potassium metatitanate (Cmcm, orthorhombic) by HSE06 => calculated band gap Eg 5.28 eV